Computed values

Q: What does r2SCAN-D4//ωB97X-D3(BJ) give for the gas-phase dissociative electron attachment e⁻ + MoCp(CO)2(NO) → Mo(CO)2(NO)⁻ + Cp (remark: not checked against measurements)?
A: The reaction threshold energy from thermochemistry at 0 K is 3.09 eV.